DFT results

| Compound | Space group | Functional | Remark | ΔHf [eV/atom] |
|---|---|---|---|---|
| O₆ScY₃ | R-3 | vdW-DF2 | doubtful: it includes the strain energy of another functional's geometry | -3.96 |
| Hf₃S₂Te₄ | P3m1 | HSE06 hybrid DFT | doubtful: it includes the strain energy of another functional's geometry | -1.22 |